Relaxed structures from a DFT study of Ni on Ag's site at the 1/2⟨110⟩ edge dislocation in Ag (Fm-3m)

They can include metastable forms and reference structures, such as a clean host or a free molecule. Learned potentials proposed many of the starting structures, and made any amorphous part.

The defect in the dipole's cell (Ag743Ni), relaxed in PBEsol with the first 502 atoms held:
744
Lattice="44.7243 0 0 0.0742 28.0606 2.4825 0 0 9.93" pbc="T T T"
Ag 2.851 1.278 0.74
Ag 5.831 1.37 0.713
Ag 8.823 1.406 0.7
Ag 11.834 1.407 0.698
Ag 14.84 1.382 0.706
Ag 21.371 8.113 0.733
Ag 38.652 0.923 0.821
Ag 41.619 1.02 0.801
Ag 44.594 1.149 0.772
Ag 2.205 8.219 0.763
Ag 18.615 8.267 0.823
Ag 4.942 8.344 0.886
Ag 15.89 8.344 0.969
Ag 7.666 8.354 1.034
Ag 10.408 8.318 1.119
Ag 13.159 8.323 1.093
Ag 7.291 3.689 1.427
Ag 10.323 3.689 1.405
Ag 13.361 3.683 1.412
Ag 16.388 3.652 1.448
Ag 1.283 3.509 1.516
Ag 19.396 3.549 1.497
Ag 4.277 3.631 1.471
Ag 28.517 10.221 1.529
Ag 31.339 10.193 1.513
Ag 34.165 10.188 1.512
Ag 36.99 10.206 1.524
Ag 39.812 10.262 1.542
Ag 34.188 3.17 1.587
Ag 37.128 3.201 1.586
Ag 40.073 3.27 1.574
Ag 43.03 3.377 1.551
Ag 25.702 10.288 1.553
Ag 22.903 10.407 1.585
Ag 42.62 10.367 1.566
Ag 0.684 10.513 1.605
Ag 20.121 10.562 1.635
Ag 39.712 17.345 1.584
Ag 3.462 10.659 1.667
Ag 6.243 10.733 1.748
Ag 17.342 10.686 1.708
Ag 42.49 17.479 1.653
Ag 0.55 17.631 1.697
Ag 3.353 17.748 1.724
Ag 6.171 17.817 1.743
Ag 14.646 17.824 1.748
Ag 9.02 10.729 1.817
Ag 11.79 10.718 1.832
Ag 14.562 10.723 1.789
Ag 8.997 17.844 1.758
Ag 11.822 17.844 1.761
Ag 8.808 5.973 2.09
Ag 11.844 5.965 2.076
Ag 14.892 5.957 2.115
Ag 17.975 5.896 2.209
Ag 5.738 5.956 2.161
Ag 41.464 5.625 2.344
Ag 23.972 5.651 2.331
Ag 44.409 5.737 2.311
Ag 21.005 5.773 2.288
Ag 2.676 5.865 2.253
Ag 38.246 19.675 2.345
Ag 29.819 5.511 2.363
Ag 32.726 5.492 2.366
Ag 35.631 5.503 2.367
Ag 38.542 5.545 2.361
Ag 26.904 5.562 2.354
Ag 35.565 12.558 2.35
Ag 38.371 12.588 2.378
Ag 41.173 12.672 2.41
Ag 43.964 12.809 2.443
Ag 7.437 27.154 2.445
Ag 10.408 27.176 2.444
Ag 13.383 27.163 2.445
Ag 2.026 12.96 2.481
Ag 18.78 12.996 2.5
Ag 4.818 13.067 2.527
Ag 40.976 19.775 2.482
Ag 40.269 26.726 2.541
Ag 43.249 26.849 2.509
Ag 1.503 26.981 2.479
Ag 4.472 27.089 2.455
Ag 7.614 13.105 2.576
Ag 10.404 13.104 2.605
Ag 13.193 13.098 2.594
Ag 15.985 13.076 2.55
Ag 43.745 19.926 2.555
Ag 1.839 20.052 2.575
Ag 4.688 20.14 2.578
Ag 7.549 20.188 2.581
Ag 10.413 20.203 2.584
Ag 13.275 20.193 2.583
Ag 37.287 26.649 2.564
Ag 1.36 1.215 3.238
Ag 4.34 1.331 3.207
Ag 7.325 1.394 3.187
Ag 10.328 1.41 3.181
Ag 13.339 1.399 3.183
Ag 16.335 1.353 3.197
Ag 31.307 7.837 3.17
Ag 34.17 7.833 3.171
Ag 25.595 7.933 3.179
Ag 28.447 7.867 3.174
Ag 37.033 7.854 3.174
Ag 39.893 7.911 3.177
Ag 22.768 8.042 3.195
Ag 42.737 8.008 3.181
Ag 0.821 8.142 3.21
Ag 36.953 14.933 3.188
Ag 39.749 14.986 3.238
Ag 37.169 0.891 3.308
Ag 40.134 0.966 3.295
Ag 43.105 1.082 3.269
Ag 19.987 8.192 3.252
Ag 3.578 8.291 3.299
Ag 42.539 15.107 3.282
Ag 0.601 15.26 3.319
Ag 17.251 8.322 3.375
Ag 6.304 8.363 3.445
Ag 3.395 15.386 3.351
Ag 6.198 15.457 3.383
Ag 9.004 15.478 3.409
Ag 11.808 15.476 3.415
Ag 14.612 15.46 3.395
Ag 0.195 22.325 3.434
Ag 3.134 22.431 3.405
Ag 6.052 22.502 3.391
Ag 8.961 22.537 3.387
Ag 11.866 22.54 3.388
Ag 14.774 22.515 3.392
Ag 14.527 8.338 3.522
Ag 41.941 22.197 3.485
Ag 9.034 8.334 3.572
Ag 11.785 8.315 3.603
Ag 38.895 22.092 3.571
Ag 5.781 3.67 3.93
Ag 8.806 3.692 3.894
Ag 11.843 3.686 3.887
Ag 14.876 3.675 3.91
Ag 41.549 3.32 4.047
Ag 44.516 3.442 4.017
Ag 2.778 3.575 3.977
Ag 17.894 3.609 3.955
Ag 27.108 10.249 4.022
Ag 29.928 10.204 4.002
Ag 32.752 10.188 3.993
Ag 35.578 10.193 3.999
Ag 38.402 10.228 4.015
Ag 24.3 10.341 4.05
Ag 41.218 10.309 4.035
Ag 38.321 17.31 4.025
Ag 35.658 3.181 4.069
Ag 38.599 3.23 4.064
Ag 44.016 10.436 4.065
Ag 21.511 10.482 4.09
Ag 2.073 10.59 4.115
Ag 41.101 17.405 4.104
Ag 18.733 10.634 4.151
Ag 4.852 10.708 4.189
Ag 15.952 10.715 4.233
Ag 43.88 17.557 4.16
Ag 1.949 17.695 4.195
Ag 4.76 17.789 4.216
Ag 7.584 17.835 4.234
Ag 10.41 17.846 4.244
Ag 13.234 17.837 4.239
Ag 43.327 24.556 4.23
Ag 1.575 24.684 4.197
Ag 4.529 24.784 4.176
Ag 7.472 24.844 4.168
Ag 10.412 24.866 4.168
Ag 13.353 24.854 4.169
Ag 7.633 10.738 4.27
Ag 10.406 10.721 4.314
Ag 13.175 10.72 4.3
Ag 40.337 24.427 4.273
Ag 16.433 5.937 4.64
Ag 7.278 5.972 4.6
Ag 10.327 5.968 4.559
Ag 13.363 5.963 4.571
Ag 19.499 5.839 4.736
Ag 4.199 5.92 4.693
Ag 28.363 5.532 4.842
Ag 31.273 5.498 4.847
Ag 34.178 5.494 4.849
Ag 37.086 5.52 4.848
Ag 25.441 5.602 4.827
Ag 40.001 5.581 4.837
Ag 22.495 5.708 4.795
Ag 42.932 5.678 4.812
Ag 1.173 5.801 4.769
Ag 34.163 12.555 4.823
Ag 36.968 12.568 4.845
Ag 39.773 12.623 4.877
Ag 42.57 12.736 4.909
Ag 0.633 12.886 4.944
Ag 39.609 19.711 4.902
Ag 2.988 27.04 4.948
Ag 5.954 27.127 4.931
Ag 14.869 27.143 4.93
Ag 8.922 27.17 4.926
Ag 11.896 27.174 4.927
Ag 3.421 13.022 4.986
Ag 17.383 13.045 5.007
Ag 6.216 13.094 5.035
Ag 42.354 19.851 5.01
Ag 38.779 26.68 5.037
Ag 41.759 26.784 5.008
Ag 44.739 26.916 4.976
Ag 9.01 13.107 5.078
Ag 11.798 13.101 5.087
Ag 14.588 13.092 5.058
Ag 0.425 19.994 5.052
Ag 3.261 20.101 5.06
Ag 6.118 20.168 5.062
Ag 8.981 20.199 5.065
Ag 11.844 20.201 5.067
Ag 14.705 20.178 5.064
Ag 35.556 14.927 5.65
Ag 44.594 1.149 5.736
Ag 2.851 1.278 5.705
Ag 5.831 1.37 5.678
Ag 8.823 1.406 5.665
Ag 11.834 1.407 5.663
Ag 14.84 1.382 5.671
Ag 29.877 7.848 5.654
Ag 32.739 7.832 5.652
Ag 35.602 7.84 5.655
Ag 27.019 7.895 5.659
Ag 38.464 7.878 5.658
Ag 24.177 7.982 5.667
Ag 41.318 7.954 5.66
Ag 21.371 8.113 5.698
Ag 44.147 8.07 5.673
Ag 2.206 8.219 5.728
Ag 38.352 14.95 5.695
Ag 41.145 15.039 5.744
Ag 38.651 0.923 5.786
Ag 41.619 1.02 5.766
Ag 18.615 8.267 5.788
Ag 43.932 15.184 5.784
Ag 1.997 15.329 5.818
Ag 4.796 15.429 5.849
Ag 4.942 8.344 5.851
Ag 15.89 8.344 5.934
Ag 16.013 15.44 5.86
Ag 7.601 15.472 5.88
Ag 10.407 15.479 5.898
Ag 13.21 15.471 5.89
Ag 43.437 22.262 5.939
Ag 1.668 22.382 5.9
Ag 4.594 22.471 5.879
Ag 7.507 22.523 5.871
Ag 10.414 22.542 5.87
Ag 13.32 22.531 5.872
Ag 7.666 8.354 5.999
Ag 40.428 22.137 6.005
Ag 10.408 8.318 6.084
Ag 13.159 8.323 6.058
Ag 4.277 3.631 6.436
Ag 7.291 3.689 6.392
Ag 10.324 3.689 6.37
Ag 13.361 3.683 6.378
Ag 16.388 3.652 6.413
Ag 40.073 3.27 6.54
Ag 43.03 3.377 6.516
Ag 1.283 3.509 6.481
Ag 19.396 3.549 6.462
Ag 28.517 10.221 6.494
Ag 31.34 10.193 6.478
Ag 34.165 10.188 6.477
Ag 36.99 10.206 6.489
Ag 25.702 10.289 6.518
Ag 39.812 10.262 6.507
Ag 42.62 10.367 6.531
Ag 39.712 17.345 6.549
Ag 34.188 3.17 6.552
Ag 37.128 3.201 6.55
Ag 22.903 10.407 6.55
Ag 0.684 10.512 6.57
Ag 20.121 10.562 6.6
Ag 3.462 10.659 6.632
Ag 42.49 17.479 6.618
Ag 8.942 24.859 6.65
Ag 6.243 10.733 6.713
Ag 17.343 10.687 6.673
Ag 0.55 17.631 6.662
Ag 3.353 17.748 6.689
Ag 6.171 17.817 6.708
Ag 8.997 17.844 6.723
Ag 11.822 17.844 6.725
Ag 14.646 17.824 6.713
Ag 41.834 24.489 6.733
Ag 0.092 24.622 6.695
Ag 3.054 24.738 6.667
Ag 6.001 24.819 6.653
Ag 14.825 24.834 6.654
Ag 11.883 24.864 6.651
Ag 9.02 10.73 6.781
Ag 11.79 10.718 6.797
Ag 14.563 10.723 6.754
Ag 38.835 24.379 6.779
Ag 11.843 5.965 7.041
Ag 5.738 5.956 7.126
Ag 8.807 5.973 7.055
Ag 14.893 5.957 7.08
Ag 2.676 5.865 7.218
Ag 17.974 5.896 7.174
Ag 29.819 5.511 7.328
Ag 32.726 5.492 7.331
Ag 35.631 5.503 7.332
Ag 38.542 5.546 7.326
Ag 26.904 5.562 7.319
Ag 41.464 5.625 7.309
Ag 23.972 5.651 7.296
Ag 44.409 5.737 7.276
Ag 21.005 5.773 7.252
Ag 35.565 12.558 7.314
Ag 38.371 12.589 7.343
Ag 38.246 19.675 7.31
Ag 41.173 12.673 7.375
Ag 43.964 12.809 7.408
Ag 2.026 12.96 7.446
Ag 40.976 19.775 7.447
Ag 1.503 26.981 7.444
Ag 4.472 27.089 7.42
Ag 7.437 27.154 7.41
Ag 10.408 27.176 7.409
Ag 13.383 27.163 7.411
Ag 18.78 12.996 7.465
Ag 4.818 13.067 7.492
Ag 7.614 13.105 7.541
Ag 15.985 13.076 7.515
Ag 43.745 19.926 7.52
Ag 1.839 20.052 7.54
Ag 4.688 20.14 7.543
Ag 7.549 20.188 7.546
Ag 10.413 20.203 7.549
Ag 13.275 20.193 7.548
Ag 37.287 26.649 7.529
Ag 40.269 26.726 7.506
Ag 43.249 26.849 7.474
Ag 10.404 13.104 7.57
Ag 13.192 13.098 7.559
Ag 10.327 1.41 8.146
Ag 13.339 1.398 8.148
Ag 31.307 7.837 8.135
Ag 34.17 7.833 8.136
Ag 25.595 7.933 8.144
Ag 28.447 7.867 8.139
Ag 37.033 7.854 8.139
Ag 39.893 7.911 8.141
Ag 42.737 8.008 8.146
Ag 43.105 1.082 8.234
Ag 1.36 1.215 8.203
Ag 4.34 1.331 8.172
Ag 7.325 1.394 8.152
Ag 16.335 1.353 8.162
Ag 22.768 8.043 8.16
Ag 0.821 8.142 8.175
Ag 19.987 8.192 8.217
Ag 36.954 14.932 8.153
Ag 39.749 14.986 8.203
Ag 42.539 15.107 8.247
Ag 37.169 0.891 8.273
Ag 40.134 0.966 8.26
Ag 3.578 8.291 8.264
Ag 17.251 8.322 8.34
Ag 0.601 15.26 8.284
Ag 3.395 15.386 8.316
Ag 6.198 15.457 8.348
Ag 6.304 8.363 8.41
Ag 9.004 15.478 8.374
Ag 11.808 15.476 8.38
Ag 14.612 15.46 8.36
Ag 41.941 22.198 8.45
Ag 0.196 22.325 8.399
Ag 3.134 22.43 8.37
Ag 6.052 22.502 8.356
Ag 8.961 22.537 8.352
Ag 11.866 22.54 8.353
Ag 14.774 22.515 8.357
Ag 9.034 8.333 8.537
Ag 14.527 8.338 8.487
Ag 38.895 22.092 8.536
Ag 11.785 8.315 8.568
Ag 2.778 3.575 8.942
Ag 17.894 3.609 8.92
Ag 5.782 3.67 8.895
Ag 8.805 3.692 8.86
Ag 11.843 3.686 8.852
Ag 14.877 3.675 8.874
Ag 35.658 3.181 9.034
Ag 38.599 3.23 9.029
Ag 41.55 3.319 9.012
Ag 44.516 3.442 8.982
Ag 27.108 10.249 8.987
Ag 29.928 10.204 8.967
Ag 32.752 10.188 8.958
Ag 35.578 10.193 8.964
Ag 38.402 10.228 8.98
Ag 24.3 10.341 9.015
Ag 41.218 10.309 9
Ag 44.016 10.436 9.03
Ag 38.321 17.309 8.989
Ag 21.51 10.483 9.055
Ag 2.073 10.59 9.08
Ag 18.732 10.634 9.116
Ag 41.101 17.405 9.068
Ag 43.88 17.557 9.124
Ag 4.529 24.783 9.141
Ag 7.472 24.844 9.133
Ag 10.413 24.866 9.133
Ag 13.353 24.854 9.134
Ag 4.852 10.708 9.154
Ag 7.633 10.737 9.235
Ag 15.952 10.715 9.198
Ag 1.949 17.695 9.159
Ag 4.761 17.789 9.18
Ag 7.584 17.835 9.198
Ag 10.41 17.847 9.208
Ag 13.234 17.837 9.203
Ag 40.337 24.427 9.238
Ag 43.327 24.556 9.195
Ag 1.575 24.684 9.162
Ag 10.405 10.721 9.279
Ag 13.175 10.721 9.265
Ag 10.328 5.968 9.524
Ag 13.363 5.963 9.535
Ag 16.434 5.937 9.606
Ag 7.278 5.973 9.566
Ag 1.173 5.801 9.734
Ag 19.5 5.839 9.701
Ag 4.199 5.92 9.658
Ag 28.363 5.532 9.807
Ag 31.273 5.498 9.812
Ag 34.178 5.494 9.814
Ag 37.086 5.52 9.813
Ag 25.441 5.602 9.792
Ag 40.001 5.581 9.802
Ag 22.495 5.708 9.76
Ag 42.932 5.678 9.777
Ag 34.163 12.555 9.788
Ag 36.968 12.568 9.81
Ag 39.773 12.623 9.842
Ag 42.57 12.736 9.874
Ag 0.633 12.886 9.909
Ag 39.609 19.711 9.866
Ag 44.739 26.916 9.94
Ag 2.988 27.04 9.912
Ag 5.954 27.127 9.895
Ag 14.869 27.143 9.894
Ag 8.921 27.17 9.89
Ag 11.896 27.174 9.892
Ag 3.421 13.022 9.951
Ag 17.383 13.045 9.972
Ag 6.216 13.094 10
Ag 9.01 13.106 10.043
Ag 14.588 13.092 10.023
Ag 42.354 19.851 9.974
Ag 0.425 19.994 10.016
Ag 3.261 20.101 10.024
Ag 6.118 20.168 10.026
Ag 8.981 20.199 10.029
Ag 11.844 20.201 10.031
Ag 14.705 20.178 10.028
Ag 38.779 26.68 10.001
Ag 41.759 26.784 9.972
Ag 11.798 13.101 10.052
Ag 29.877 7.848 10.619
Ag 32.739 7.832 10.617
Ag 35.602 7.84 10.62
Ag 27.019 7.895 10.624
Ag 38.464 7.878 10.623
Ag 24.177 7.982 10.632
Ag 41.318 7.954 10.625
Ag 44.147 8.07 10.638
Ag 35.557 14.928 10.613
Ag 38.352 14.95 10.66
Ag 41.145 15.039 10.708
Ag 43.932 15.184 10.748
Ag 1.997 15.329 10.782
Ag 4.796 15.429 10.813
Ag 16.014 15.439 10.824
Ag 7.601 15.472 10.844
Ag 4.595 22.471 10.843
Ag 7.507 22.523 10.835
Ag 10.414 22.542 10.834
Ag 13.32 22.531 10.836
Ag 10.406 15.479 10.862
Ag 13.21 15.471 10.854
Ag 43.437 22.262 10.903
Ag 1.668 22.382 10.864
Ag 40.428 22.137 10.969
Ag 3.054 24.739 11.631
Ag 6.002 24.819 11.617
Ag 14.825 24.834 11.618
Ag 8.943 24.859 11.614
Ag 11.883 24.864 11.615
Ag 38.835 24.379 11.743
Ag 41.834 24.489 11.697
Ag 0.092 24.622 11.659
Ag 17.828 1.308 0.728
Ag 26.766 0.94 0.821
Ag 29.734 0.875 0.829
Ag 32.712 0.856 0.829
Ag 35.684 0.869 0.827
Ag 23.794 1.049 0.797
Ag 20.812 1.185 0.763
Ag 22.385 3.412 1.54
Ag 28.304 3.212 1.583
Ag 31.247 3.172 1.586
Ag 25.352 3.293 1.569
Ag 25.84 17.4 1.589
Ag 23.06 17.518 1.653
Ag 20.271 17.664 1.698
Ag 17.466 17.769 1.727
Ag 32.774 19.72 2.15
Ag 30.028 19.695 2.22
Ag 35.52 19.694 2.201
Ag 32.761 12.555 2.338
Ag 27.153 12.617 2.385
Ag 29.956 12.571 2.354
Ag 24.358 12.713 2.422
Ag 27.293 19.807 2.391
Ag 21.569 12.855 2.459
Ag 24.573 19.809 2.483
Ag 25.286 26.749 2.541
Ag 22.305 26.882 2.506
Ag 19.327 27.013 2.471
Ag 16.355 27.111 2.451
Ag 21.808 19.96 2.554
Ag 18.988 20.08 2.574
Ag 16.137 20.156 2.58
Ag 31.273 26.629 2.576
Ag 34.283 26.621 2.57
Ag 28.268 26.659 2.565
Ag 19.321 1.25 3.227
Ag 31.374 14.93 3.156
Ag 34.162 14.928 3.153
Ag 25.789 15.031 3.243
Ag 28.579 14.959 3.193
Ag 28.251 0.9 3.308
Ag 31.216 0.853 3.307
Ag 34.196 0.855 3.309
Ag 25.282 0.989 3.293
Ag 22.306 1.114 3.261
Ag 23.003 15.153 3.289
Ag 20.214 15.298 3.326
Ag 17.416 15.407 3.36
Ag 20.646 22.356 3.433
Ag 17.697 22.454 3.404
Ag 23.656 22.226 3.488
Ni 26.596 22.152 3.539
Ag 29.662 22.06 3.636
Ag 32.752 22.066 3.677
Ag 35.809 22.061 3.655
Ag 32.775 17.312 3.922
Ag 35.544 17.301 3.949
Ag 23.871 3.348 4.038
Ag 20.893 3.48 4.002
Ag 30.005 17.301 3.956
Ag 27.221 17.364 4.026
Ag 26.83 3.248 4.059
Ag 29.776 3.187 4.067
Ag 32.716 3.163 4.068
Ag 24.452 17.461 4.109
Ag 21.669 17.595 4.161
Ag 18.872 17.723 4.196
Ag 16.058 17.802 4.22
Ag 22.237 24.582 4.225
Ag 19.258 24.712 4.192
Ag 16.299 24.803 4.174
Ag 28.161 24.317 4.287
Ag 31.231 24.333 4.341
Ag 34.287 24.339 4.343
Ag 25.246 24.421 4.255
Ag 37.325 24.35 4.317
Ag 34.154 19.713 4.643
Ag 31.409 19.708 4.652
Ag 36.887 19.675 4.75
Ag 31.36 12.558 4.826
Ag 28.688 19.669 4.773
Ag 28.554 12.586 4.85
Ag 25.754 12.658 4.885
Ag 22.963 12.78 4.923
Ag 25.976 19.839 4.877
Ag 17.841 27.067 4.941
Ag 20.175 12.93 4.961
Ag 23.209 19.886 5.009
Ag 20.407 20.025 5.05
Ag 29.747 26.617 5.044
Ag 26.778 26.694 5.037
Ag 23.807 26.804 5.002
Ag 20.819 26.948 4.969
Ag 17.566 20.123 5.06
Ag 32.77 26.615 5.053
Ag 35.786 26.628 5.05
Ag 32.768 14.93 5.632
Ag 20.813 1.185 5.726
Ag 17.829 1.308 5.692
Ag 29.979 14.933 5.654
Ag 27.184 14.983 5.698
Ag 24.395 15.085 5.749
Ag 26.768 0.946 5.787
Ag 29.738 0.88 5.794
Ag 32.706 0.851 5.789
Ag 35.681 0.867 5.791
Ag 23.792 1.053 5.763
Ag 21.608 15.226 5.791
Ag 18.815 15.36 5.825
Ag 22.126 22.294 5.936
Ag 19.164 22.409 5.898
Ag 16.234 22.488 5.879
Ag 28.078 22.074 6.007
Ag 25.137 22.194 5.964
Ag 31.221 22.061 6.145
Ag 37.349 22.068 6.103
Ag 34.281 22.064 6.155
Ag 31.389 17.311 6.416
Ag 34.158 17.31 6.411
Ag 28.305 3.215 6.548
Ag 25.352 3.295 6.534
Ag 22.384 3.413 6.505
Ag 28.616 17.307 6.473
Ag 36.931 17.296 6.466
Ag 25.838 17.402 6.539
Ag 31.249 3.174 6.551
Ag 23.06 17.522 6.62
Ag 20.272 17.664 6.663
Ag 17.466 17.769 6.692
Ag 23.727 24.522 6.729
Ag 20.742 24.653 6.689
Ag 17.776 24.763 6.663
Ag 29.695 24.328 6.797
Ag 32.755 24.336 6.825
Ag 35.808 24.341 6.816
Ag 26.713 24.416 6.793
Ag 32.776 19.72 7.115
Ag 30.036 19.691 7.19
Ag 35.522 19.694 7.167
Ag 27.154 12.614 7.35
Ag 29.957 12.568 7.32
Ag 32.761 12.557 7.304
Ag 27.315 19.7 7.321
Ag 24.358 12.711 7.386
Ag 21.569 12.854 7.424
Ag 24.589 19.827 7.438
Ag 19.328 27.012 7.435
Ag 16.356 27.11 7.416
Ag 21.813 19.961 7.517
Ag 18.99 20.079 7.54
Ag 16.137 20.155 7.544
Ag 31.256 26.616 7.529
Ag 34.277 26.617 7.533
Ag 28.273 26.667 7.535
Ag 25.287 26.758 7.512
Ag 22.308 26.883 7.468
Ag 31.372 14.936 8.123
Ag 34.161 14.929 8.119
Ag 22.302 1.118 8.229
Ag 19.32 1.251 8.192
Ag 25.79 15.024 8.204
Ag 28.582 14.951 8.159
Ag 28.251 0.906 8.274
Ag 31.225 0.865 8.277
Ag 34.197 0.856 8.273
Ag 25.28 0.992 8.258
Ag 23.002 15.15 8.253
Ag 20.213 15.297 8.291
Ag 17.416 15.407 8.325
Ag 20.64 22.356 8.398
Ag 17.696 22.454 8.369
Ag 26.646 22.118 8.528
Ag 23.631 22.235 8.454
Ag 29.682 22.072 8.597
Ag 32.754 22.067 8.641
Ag 35.809 22.061 8.62
Ag 29.998 17.315 8.927
Ag 32.771 17.317 8.888
Ag 35.542 17.301 8.914
Ag 26.83 3.248 9.025
Ag 29.777 3.189 9.034
Ag 32.719 3.168 9.035
Ag 23.871 3.348 9.004
Ag 20.892 3.481 8.968
Ag 27.225 17.341 8.992
Ag 24.449 17.448 9.066
Ag 21.667 17.593 9.126
Ag 16.299 24.803 9.14
Ag 18.871 17.723 9.161
Ag 16.057 17.802 9.185
Ag 22.229 24.587 9.19
Ag 19.255 24.713 9.157
Ag 31.235 24.34 9.3
Ag 34.285 24.339 9.306
Ag 28.218 24.374 9.295
Ag 37.324 24.35 9.282
Ag 25.218 24.454 9.252
Ag 31.397 19.715 9.621
Ag 34.149 19.714 9.608
Ag 28.66 19.708 9.744
Ag 36.886 19.675 9.715
Ag 28.555 12.588 9.817
Ag 31.358 12.563 9.792
Ag 25.755 12.657 9.851
Ag 22.963 12.779 9.888
Ag 20.176 12.93 9.926
Ag 25.945 19.743 9.876
Ag 20.815 26.95 9.933
Ag 17.84 27.067 9.906
Ag 23.201 19.886 9.969
Ag 20.405 20.025 10.015
Ag 17.565 20.123 10.025
Ag 29.772 26.645 10.021
Ag 32.771 26.618 10.016
Ag 35.785 26.628 10.014
Ag 26.778 26.701 10.009
Ag 23.794 26.817 9.972
Ag 29.975 14.946 10.622
Ag 32.767 14.932 10.597
Ag 27.185 14.986 10.666
Ag 24.397 15.083 10.714
Ag 21.608 15.225 10.756
Ag 18.816 15.359 10.79
Ag 16.234 22.489 10.844
Ag 22.131 22.293 10.906
Ag 19.165 22.409 10.864
Ag 25.177 22.163 11.022
Ag 28.157 22.113 11.1
Ag 31.229 22.068 11.116
Ag 34.28 22.065 11.121
Ag 37.349 22.068 11.067
Ag 28.602 17.343 11.444
Ag 31.384 17.314 11.381
Ag 34.156 17.31 11.375
Ag 36.931 17.297 11.43
Ag 17.777 24.763 11.629
Ag 23.717 24.517 11.694
Ag 20.741 24.652 11.655
Ag 32.764 24.342 11.793
Ag 35.808 24.341 11.781
Ag 26.709 24.387 11.771
Ag 29.74 24.36 11.784
